NiAgS4 (space group P2/c), neutral S vacancy (V(S)) (site 2 of 2), relative to the pure elements, supercell of 24 atoms | vdW-DF-cx (remark: doubtful: it includes the strain energy of another functional's geometry) | defect formation enthalpy ΔH_f: 1.15 eV